First-principles data

[ωB97X-D3(BJ)] abstraction reaction Zn(C2H5)2 + CH3 → Zn(C2H4)(C2H5) + CH4 in the gas phase: first product's Hirshfeld charge on zinc = 0.46 e, length of the new carbon–hydrogen bond in the second reaction product = 1.10 angstrom, Mayer bond order between the newly bonded C and H atoms in the second product = 1.00, Hirshfeld charge at the C center of the second product = -0.17 e
[rev-vdW-DF2] conversion of adsorbed H2O2 to adsorbed OOH plus adsorbed hydrogen on Rh(111) covered beforehand by 1.3 hfac per nm², 1.57 nm² cell, hfac: hexafluoroacetylacetonate (remark: this method missed its lab check on clean surfaces' barriers; only an estimate, as no saddle converged; a reactant or product has no intact minimum; the clean surface's value is doubtful; the clean surface's cell may differ in width): transition-state energy relative to that on the clean surface, both referenced to the gas phase = 0.04 eV
[r2SCAN molecular dynamics] uncovered amorphous InGaZnO4 surface, one impact of a neutral 15 eV Ar atom, perpendicular incidence, aimed 0.1 Å off the highest In atom, path 1.69 Å from O (at the top) and 0.10 Å from In (1.2 Å below the top), substrate at 0 K, depths from the host's highest atom, positive downward, negative above (remark: one trajectory, not a mean; a learned potential made the glass): instantaneous projectile kinetic energy (t = 1.3 fs) = 15.03 eV, instantaneous projectile kinetic energy (t = 8.9 fs) = 14.97 eV, instantaneous projectile kinetic energy (t = 16.6 fs) = 14.40 eV, instantaneous projectile kinetic energy (t = 24.6 fs) = 11.58 eV, instantaneous projectile kinetic energy (t = 34.4 fs) = 1.88 eV, instantaneous projectile kinetic energy (t = 38.1 fs) = 1.53 eV
[DFT (PBEsol)] ZrN (Fm-3m, No. 225), randomly placed Mo atoms on Zr sites, c = 2.9/100 per lattice site, or 6% relative to Zr sites only: DOS at E_F = 0.32 states/(eV atom)
[LDA on r2SCAN+rVV10 geometries] a free-standing (-111) film of 6 cation layers cut from monoclinic (P21/c) ZrO2, with 2 H2O taken up on each face, doped with 1 Si for Zr per 44 Å² cell, dopants in the second cation layer (remark: the same calculation in r2SCAN+rVV10 missed its lab check): segregation energy, E(Si at this site) − E(Si at slab center) = -0.597 eV per Si
[RPBE on rescaled rev-vdW-DF2 geometries] Ta in place of one Ti atom 4.2 Å below the TiN(100) surface (remark: the same calculation in rev-vdW-DF2 missed its lab check on pure metals; run without spin, though it may be magnetic): substitutional energy of Ta at the Ti site (μ_Ta and μ_Ti from the pure solids) = 1.50 eV
[hybrid DFT (HSE06)] Si dangling bond (backed by three O) with As in place of the Si near the interface of SiO2 on Si0.75Ge0.25(110) strained to Si, at a depth of 4.3 Å in amorphous SiO2 from interface 2 (remark: one site in one model): net spin moment, q = 0 = 0.00 Bohr magnetons, shortest bond distance from the As atom, to a neighbouring O, charge state 0 = 1.735 angstrom, IAO charge of the As atom, charge state 0 = 1.36 e
[DFT (r2SCAN)] amorphous mixed oxide of indium, gallium and zinc in the atomic proportions 1:4:1, Ga atom (bonded to 4 O; 3.22 Å from the defect) at an O vacancy (charge +2; the missing O was bonded to 2 Ga and 1 Zn; nearest metals Ga at 2.2 Å, Zn at 2.5 Å, Ga at 2.9 Å, Ga at 3.0 Å and Ga at 3.2 Å) (remark: such values missed their lab check; a learned potential made the glass; includes a lasting rearrangement of the glass): gallium-71 quadrupolar coupling C_Q = -24.3 MHz, asymmetry parameter η of the electric field gradient tensor = 0.59
[r2SCAN-D4/SMD//B3LYP-D4] acid hydrolysis of the Si–O bond in the SiO2 cluster model Si(OH)2F-OSi(OH)3 by aqueous H3O⁺, plus 6 explicit H2O, etchant conc. 1 M, proceeding associatively (remark: this method missed its lab check; probably too high, as the hydronium must stay beside the bond): reactant-complex free energy at 25 °C, referenced to the free reactants = 1.4 kJ mol⁻¹, Gibbs energy of activation for TS1 measured from the separated reactants (Si-O formation and H transfer, 25 °C) = 41.2 kJ mol⁻¹, ΔG of the first intermediate (adduct) vs. separated reactants at 25 °C = 37.2 kJ mol⁻¹, Gibbs free energy of the second transition state (H transfer) relative to the separated reactants at 25 °C = 44.7 kJ mol⁻¹, ΔG of the second intermediate vs. separated reactants (adduct, 25 °C) = 46.9 kJ mol⁻¹, G(TS3, Si-O breaking) − ΣG(isolated reactants) at 25 °C = 52.1 kJ mol⁻¹
[ωB97M-V/C-PCM//B3LYP-D4] H3O⁺-mediated hydrolysis of the Si-H bond of the SiH(GeH3)2-H cluster (model for SiGe) in water, 3 additional explicit water molecules, 1 M etchant, direct pathway without adduct formation (remark: this method missed its lab check; probably too high, as the hydronium must stay beside the bond): Gibbs free energy of activation ΔG‡ at 25 °C for the greatest climb from the reactants or any previously reached minimum = 151.7 kJ mol⁻¹, log10 of the Eyring rate constant per bond (s⁻¹) at 25 °C and 1 M etchant = -13.8
[r2SCAN on HSE06 geometries] alpha-GaN, Sc(Ga)-Li(Ga), defect charge 0, total spin 1, approximate point group Cs: total spin-up minus spin-down population of the Ga atoms = -0.05 electrons, total spin-up minus spin-down population of the Li atoms = 0.05 electrons, total spin-up minus spin-down population of the N atoms = 1.99 electrons, total spin-up minus spin-down population of the Sc atoms = 0.01 electrons
[r2SCAN+rVV10] Zn_n cluster (n = 2) on silylated α-cristobalite SiO2(101) (OSiMe3 coverage 2.4 nm⁻², OH coverage 2.4 nm⁻²), most stable flat-lying geometry (remark: may include a change of the surface itself; an atom lies within the surface; the flat form isn't level): closest Zn···Zn contact within the cluster = 2.74 angstrom, shortest distance to a surface H atom = 2.47 angstrom, net Bader charge of the cluster = 0.13 e, net spin magnetisation of the cluster by Hirshfeld partitioning = 0.0 Bohr magnetons, E_adh (vs. isolated cluster at its as-adsorbed geometry, positive if bound) = 0.42 eV
[r2SCAN + T-matrix and Boltzmann transport] diamond-cubic Ge (Fd-3m, No. 227), I(Ge), 1×10²⁰ cm⁻³ of defects in the +1 charge state, neglecting phonon-carrier scattering (remark: this method missed its lab check on dopants that give free carriers; rough, as its electronic state depends on the k-points; sensitive to a small gap between the defect's levels): reduction in lattice thermal conductivity at 300 K = 56 %, thermal resistivity increment ΔW (300 K) = 21 m K/kW
[DFT (LDA)] monoclinic (P21/c) ZrO2 with Al on 12.5% of the cation sites and compensating vacancies on 3.12% of the O sites, clamped to the polar phase's (001) plane at -2% biaxial strain, in its own lowest orientation, one quasi-random Zr28Al4O62 cell (remark: not checked against measurements): shortest axis of the pseudocubic unit cell = 4.884 angstrom, intermediate pseudo-cubic cell parameter = 5.066 angstrom, longest pseudocubic lattice parameter = 5.265 angstrom
[hybrid DFT (HSE06)] an N dangling bond (backed by two Si) with Se in place of the N near the interface of Si3N4 on the polar faces of GaN, 5.4 Å into the amorphous Si3N4 from interface 1, the Ga face, (0001), of GaN against Si3N4 (remark: one site in one model; shallow levels aren't counted; the defect moves or rebonds away from this site): thermodynamically stable charge state for E_F at the GaN valence band maximum = 2 e, stable charge q at the GaN conduction-band edge Fermi level position = 0.00 e
[harmonic transition-state theory on rev-vdW-DF2] reaction AlH3(N(CH3)3)* → AlH3* + N(CH3)3* on Al/Ni-terminated NiAl(110) precovered with 1.2 iPr-amd per nm², 1.64 nm² cell, iPr-amd: N,N'-diisopropylacetamidinate (remark: this method missed its lab check on clean surfaces' barriers; only an estimate, as no saddle converged; may be too fast, as any rise to the separated fragments isn't counted): lg(k_fwd/s⁻¹) at 200 °C = 6.2, lg(k_fwd/s⁻¹) at 300 °C = 7.7, lg(k_fwd/s⁻¹) at 400 °C = 8.7, log10 of the reactive sticking coefficient at 300 °C, neglecting site blocking by the layer = 0.0
[DFT (r2SCAN)] amorphous oxide of In and Ga in the atomic ratio 1:2, O atom (bonded to 1 In and 2 Ga; 3.41 Å from the defect) at interstitial H (charge -1; as H on metal; nearest metals In at 1.7 Å, In at 2.3 Å, Ga at 3.0 Å, In at 3.1 Å and Ga at 3.1 Å) (remark: such values missed their lab check; a learned potential made the glass; usually not the lowest form at this charge): C_Q(¹⁷O) = 6.06 MHz, asymmetry parameter η of the electric field gradient tensor = 0.39
[hybrid DFT (HSE06)] alpha-Al2O3, Ag(i), net spin moment: 1 μB for charge +2, 0 μB for charge +1 (remark: the same atoms are lower as another defect; from an extrapolated curve; such barriers missed their lab check, and real ones can be far lower): classical barrier to hole trapping by the defect in charge state +1, from configuration-coordinate curves = 0.10 eV
[r2SCAN+rVV10] ZnF2(110) + 1 ZnF2 unit, ligand transfer F* + HCl → Cl* + HF, which hands Cl to the added Zn atom (originally bonded to 5 F), 1.65 nm² slab cell (remark: the product has a lower form): bond distance of the new Cl–Zn bond in the final state = 2.09 angstrom
[harmonic transition-state theory on RPBE//rev-vdW-DF2] surface reaction O3_ads → O2_ads + O_ads on single-crystal Ni(111) (remark: it probably has a faster way to split; no saddle, as the path falls straight to the products; further bonds break past the saddle): log10 of the reverse rate constant in s⁻¹ at 300 °C, per site at unit coverages = -7.6
[DFT (r2SCAN)] rutile SnO2 (P42/mnm), Mn on Sn's site, net spin 3 μB at charge 0 and 4 μB at charge -1 (remark: one charge would lose its carrier to a band; from an extrapolated curve; such barriers missed their lab check, and real ones can be far lower): Marcus barrier for electron capture in charge state 0 = 0.45 eV, activation barrier for capture of a hole at charge -1, Marcus model = 0.40 eV
[DFT (r2SCAN)] ZrSi2 (Cmcm, No. 63), free-standing 0.48 nm thick (110) film, 8 atomic planes thick, silicon outermost on each side, initially 0.37 Å from the silicon plane beneath (remark: partly reconstructed from the ideal cut): DOS at E_F = 0.294 states/(eV atom)
[LAK on r2SCAN geometries] amorphous In-Zn oxide (In:Zn = 1:5), O atom (bonded to 1 In and 3 Zn; 3.19 Å from the defect) at an O vacancy (charge 0; the missing O was bonded to 2 In and 2 Zn; nearest metals Zn at 1.7 Å, In at 1.9 Å, In at 2.3 Å, Zn at 2.3 Å and Zn at 2.9 Å) (remark: such values missed their lab check; a learned potential made the glass; it may ionize in a larger cell): C_Q(¹⁷O) = -2.11 MHz
[PBE0-D3(BJ)/SMD//B3LYP-D4 with no outer waters] aqueous conversion of [Ti(C6H4O2)2(OH)2]²⁻ (distorted octahedral, singlet, ligand bound by 4 phenolic O) to [Ti(C6H4O2)(C6H5O2)(OH)3]²⁻ (octahedral, singlet, ligand bound by 3 phenolic O, protonated at phenolic O), balanced by liquid water; ligand, in any protonation state: catecholate (remark: not checked against measurements): ΔG⦵ at 25 °C = 32.6 kJ mol⁻¹
[HISS + one-dimensional multiphonon theory with HSE06 coupling] diamond cubic Si (Fd-3m), interstitial Si, net spin 0 μB at charge +2 and 1 μB at charge +1 (remark: one charge is never the lowest (negative U); such values missed their lab check badly, and real capture can be far faster): σ_p(T = 300 K) for direct multiphonon capture of a hole at a defect of charge +1 = 1.4e-18 cm²
[DFT (r2SCAN)] near-interfacial V_O (F added) in HfO2/Si(001), a-HfO2, 1.1 Å from interface 1 = upper Si(001) surface in contact with HfO2 (remark: one site in one model; one charge is only metastable; includes a wider rearrangement of the stack; the same calculation in HSE06 missed its lab check): ε(+1/0) − E_VBM, Si = 1.46 eV, ε(0/-1) − E_VBM, Si = -0.01 eV
[hybrid DFT (HSE06)] β-Ga2O3, Be(Ga)-Be(Ga), charge -1, spin 1/2, on the Ga site with 4 O at a mean 1.84 Å and the Ga site with 4 O at a mean 1.84 Å, about Cs symmetry, nucleus: Ga with 6 O at 1.92 to 2.21 Å, 4.41 Å from the atom with the most spin, mean of 2 alike (remark: the isotropic part lacks core polarization): A_iso(⁶⁹Ga) = -1.72 MHz, ⁶⁹Ga anisotropic hyperfine parameter b (A∥ = a + 2b) = 0.52 MHz
[DD-r2SCAN] monoclinic HfO2, N(i)-Ti(Hf), total magnetization (μB): 0 for q = -1, 1 for q = -2, metastable minimum for q = -2 (remark: one charge is never the lowest (negative U)): ε(−/2−) − E_v = 4.53 eV, E_c − ε(−/2−) = 2.05 eV
[HSE06 on r2SCAN geometries] amorphous mixed oxide of indium, gallium and zinc in the atomic proportions 3:2:1, Ga atom (bonded to 5 O; 3.25 Å from the defect) at interstitial H (charge -1; as H on metal; nearest metals Ga at 1.7 Å, In at 2.1 Å, In at 2.1 Å, In at 2.9 Å and Ga at 3.2 Å) (remark: such values missed their lab check; a learned potential made the glass; usually not the lowest form at this charge): gallium-71 quadrupolar coupling C_Q = 18.7 MHz
[HSE06 + one-dimensional multiphonon theory] wurtzite AlN (P63mc, No. 186), Co(Al), net spin moment: 3 μB for charge -1, 2 μB for charge -2 (remark: such values missed their lab check badly, and real capture can be far faster): direct nonradiative multiphonon electron capture cross section at T = 300 K, initial charge state -1 = 6.6e-20 cm², direct nonradiative multiphonon electron capture cross section at T = 150 K, initial charge state -1 = 7e-21 cm², direct nonradiative multiphonon electron capture cross section at T = 450 K, initial charge state -1 = 2.6e-19 cm², direct multiphonon rate coefficient for electron capture at T = 300 K into the defect with initial charge q = -1 = 1.4e-12 cm³/s, apparent activation energy for thermally activated electron capture, from σ_n(T) near 300 K, capture at charge -1 = 0.09 eV
[PBE0-D3(BJ)/SMD//B3LYP-D4] aqueous H2O2/NH3 oxidation of the corner SiF-Si bond on an H-terminated Si10 cage representing Si(111), stepwise oxidation by 1 molar preassociated etchant with 3 added explicit waters (remark: this method missed its lab check): reactant-complex free energy at 25 °C, referenced to the free reactants = 24.9 kJ mol⁻¹, Gibbs energy of activation for TS1 measured from the separated reactants (Si-O formation and H transfer, 25 °C) = 39.1 kJ mol⁻¹, Gibbs free energy change for forming the intermediate adduct from the separated reactants at 25 °C = 29.3 kJ mol⁻¹, Gibbs free energy change from the separate reactants to transition state 2 (Si–O bond formation, Si–Si and O–O bond rupture, H transfer) at 25 °C = 26.6 kJ mol⁻¹, ΔG of the product complex vs. separated reactants (25 °C) = -459.6 kJ mol⁻¹
[HISS] wurtzite BeO (P63mc, No. 186), V(O), total magnetization (μB): 1 for q = -3, 0 for q = -4, metastable minimum for q = -3 (remark: one charge is never the lowest (negative U); the same atoms are lower as another defect; an unsure charge correction; such values missed their lab check): Franck–Condon shift d_FC in charge state -3, from the geometry of charge state -4 = 1.99 eV, Franck–Condon shift d_FC in charge state -4, from the geometry of charge state -3 = 1.44 eV